Calculated properties

Calculations on orthorhombic Sn2Ge2SSe2Te (Pmm2) with PET-MAD-S 1.6 (machine-learned potential) yield a cell volume per atom of 26 Å³/atom. Calculations on tetragonal Co2Pt2CuAl (P4mm) with PBEsol (remark: without LO-TO splitting) yield an ω_max(Γ) of 325 cm⁻¹.